{"formula": "PtIrRu4W2", "sg": "No. 5", "case": "ordered, space group C2", "xc": "PET-MAD-S 1.6 (machine-learned potential)", "E_form [eV per atom]": -0.27}
{"formula": "Co3CuNi4", "sg": "P2/m", "xc": "GAM", "remark": "doubtful: it includes the strain energy of another functional's geometry", "E_form [eV per atom]": 0.07}
{"formula": "C7H5NO5", "sg": "No. 2", "case": "-0.75% isotropic strain within the (001) plane", "xc": "r2SCAN+D3(BJ)-ATM", "hole effective mass mh* harmonically averaged over directions [m₀]": 2.786}
{"formula": "NiPt2Co2", "sg": "No. 44", "case": "-0.75% isotropic strain within the (001) plane", "xc": "PBEsol+DMFT", "largest persistent d-electron local moment in the paramagnet [μ_B]": 1.171, "maximum equal-time d-shell moment [μ_B]": 1.748, "effective mass enhancement": 2.536}
{"formula": "RhCrTi2", "sg": "No. 123", "xc": "PET-OMat-S (machine-learned potential)", "elastic stiffness c44 [GPa]": 61.24, "Voigt-Reuss-Hill Poisson ratio ν_VRH": 0.322, "longitudinal acoustic velocity (polycrystalline average) [km/s]": 5.922, "polycrystalline transverse sound velocity [km/s]": 3.037, "ΘD (elastic) [K]": 416.8}
{"formula": "C4Te6", "sg": "P21/c", "xc": "HSE06+D3(BJ)", "remark": "doubtful", "hole effective mass mh* harmonically averaged over directions [m₀]": 1.146}
{"formula": "Hf2Zr4MnSn2", "sg": "Amm2", "xc": "r²SCAN", "electronic density of states near the Fermi level (within about 0.2 eV) [states/eV per atom]": 0.925}
{"formula": "ZnCu2GeTe3Se", "sg": "No. 1", "case": "P1 ordered phase, 42% dissimilar pairs", "xc": "PBEsol", "E_form [eV per atom]": -0.18}
{"formula": "TaSr3N3", "sg": "No. 63", "xc": "HSE06", "calculated direct gap Eg,dir [eV]": 1.744}
{"formula": "C6H8N2O2", "sg": "No. 14", "xc": "r2SCAN+D3(BJ)+SOC", "calculated direct gap Eg,dir [eV]": 2.497}
{"formula": "Ga4Pt5Mn", "sg": "No. 123", "xc": "optB86b-vdW", "electronic density of states near the Fermi level (within about 0.2 eV) [states/eV per atom]": 0.358, "spin polarization near the Fermi level [%]": -3.58, "maximum atom-resolved spin moment [μ_B]": 3.691}
{"formula": "ordered InAs0.375Sb0.625", "sg": "No. 21", "case": "-0.8% uniaxial deformation along [100]", "xc": "PET-OMat-S (machine-learned potential)", "V/N [Å³/atom]": 26.2}
{"formula": "CuYO3", "sg": "No. 167", "case": "+0.8% isotropic strain within the (0001) plane", "xc": "r²SCAN", "electronic density of states near the Fermi level (within about 0.2 eV) [states/eV per atom]": 0.233, "strain-induced change in total energy [meV per atom]": 1.511, "average of the two in-plane principal stresses (tension taken as positive) [GPa]": 2.799}
{"formula": "TiU2", "sg": "No. 191", "xc": "r²SCAN", "electronic density of states near the Fermi level (within about 0.2 eV) [states/eV per atom]": 1.345, "Fermi velocity averaged over the Fermi surface [10⁵ m/s]": 2.377}
{"formula": "SnGaZnSb3", "sg": "No. 44", "xc": "r2SCAN+D3(BJ)", "remark": "doubtful: the gap is so narrow that the bands may be crossed or inverted", "calculated direct gap Eg,dir [eV]": 0.025}
{"formula": "ordered Hf0.75Zr0.25O2", "sg": "No. 47", "xc": "r²SCAN", "lattice constant a [angstrom]": 3.570, "b-axis lattice constant [angstrom]": 5.048, "unit-cell edge length c [angstrom]": 7.139, "density [g/cm3]": 9.742, "mean nearest-neighbor separation [angstrom]": 2.181}
{"formula": "SnCuO2", "sg": "No. 74", "xc": "HSE06+D3", "remark": "not the ground state", "density [g/cm3]": 5.164, "mean nearest-neighbor separation [angstrom]": 2.009, "lattice constant a [angstrom]": 5.354, "b-axis lattice constant [angstrom]": 5.422, "unit-cell edge length c [angstrom]": 9.493, "mean distance between the copper site and the 4 closest atoms [angstrom]": 1.939}
{"formula": "Mg4Sb2N", "sg": "No. 139", "case": "keeping the Mg4Bi2N lattice", "xc": "r²SCAN", "electronic density of states near the Fermi level (within about 0.2 eV) [states/eV per atom]": 0.412, "G_Hill [GPa]": 23.08, "Hill-averaged Young's modulus [GPa]": 60.60, "elastic stiffness c11 [GPa]": 80.89, "elastic stiffness c12 [GPa]": 50.53, "elastic stiffness c13 [GPa]": 33.90}
{"formula": "Nb5B6", "sg": "Cmmm", "case": "-2.4% biaxial strain in the (100) plane, other dimensions held", "xc": "mBEEF", "electronic density of states near the Fermi level (within about 0.4 eV) [states/eV per atom]": 0.251}
{"formula": "Ga8TeSe4S3", "sg": "P3m1", "xc": "rev-vdW-DF2", "remark": "doubtful: the gap is so narrow that the bands may be crossed or inverted", "calculated direct gap Eg,dir [eV]": 0.125}
{"formula": "Au3RhHf2", "sg": "No. 99", "xc": "r²SCAN", "V/N [Å³/atom]": 17.7}
{"formula": "Al2V5C3", "sg": "No. 166", "xc": "optPBE-vdW", "electronic density of states near the Fermi level (within about 0.2 eV) [states/eV per atom]": 0.526}
{"formula": "NiSnCl6", "sg": "R-3", "xc": "optB88-vdW", "E_form [eV per atom]": -1.03}
{"formula": "MnHgMg2Te4", "sg": "No. 156", "xc": "SevenNet-0 (machine-learned potential)", "remark": "not the ground state", "elastic stiffness c44 [GPa]": 9.41, "Voigt-Reuss-Hill Poisson ratio ν_VRH": 0.372, "longitudinal acoustic velocity (polycrystalline average) [km/s]": 3.175, "polycrystalline transverse sound velocity [km/s]": 1.434, "ΘD (elastic) [K]": 147.8}